Within r2SCAN's bands fitted to HSE06's (with spin-orbit coupling), Te$_5$S [C2, No. 5] (temperature: 900, bands: hse06, carriers: electrons, doping: 19) is found to have a HSE06 band gap of the underlying bands, including spin–orbit coupling of 1.22 eV.
Ca$_4$TlPb$_3$ [Im$\bar{3}$m, No. 229] was studied in DFT-PBEsol, where its theoretical energy gap equals 0.0 eV.
Zn$_2$GaO$_2$N [Cmc2$_1$, No. 36] was studied in DFT-r2SCAN, where its highest principal lattice thermal conductivity (LTC) at room temperature from an r2SCAN phonon BTE calculation equals 40.19 W m⁻¹ K⁻¹.
TlCuCd2As2Se6 [I-42m] was studied in DFT-r2SCAN, where its atomic volume equals 27 Å³/atom.